MoV2S2Se4 in P3m1, No. 156 by HSEsol -> largest atomic spin magnetic moment 1.202 μ_B
MnAg2GeS4 in I-4, No. 82, spins up-up-down by PBEsol -> largest atomic spin magnetic moment 4.075 μ_B, relative total energy (ferromagnetic start = 0) -17.47 meV per Mn atom
Ta2FeBa3O9 in P-3m1, No. 164 by r2SCAN+rVV10 -> largest atomic spin magnetic moment 3.682 μ_B
cubic perovskite MnTlF3 by PBEsol -> largest atomic spin magnetic moment 4.477 μ_B; vs measured: ordered moment 4.9 μB (cubic perovskite, for Mn, 4.2 K, neutron diffraction)